DFT results

compound; space group; system; method; result
monoclinic BiPTe2I2; #6; -; r2SCAN+D3(BJ); lowest Γ-point phonon frequency excluding acoustic modes (imaginary reported as negative) 41.74 cm-1
orthorhombic K2MgH3F; #71; pressurized to 1.5 GPa; HSE06+BSE; "binding energy of the first direct exciton 0.831 eV; optical gap (lowest bright exciton) 4.298 eV; refractive index at 589 nm including excitonic effects 1.884"
tetragonal HfTiNbN3; #107; pressurized to 1.5 GPa; DFT-HSE06; theoretical band gap E_g 0.00 eV
In3AlP2Sb2; Pmm2; -; r2SCAN+SOC; orientationally averaged effective hole mass (harmonic average) 0.093 m_0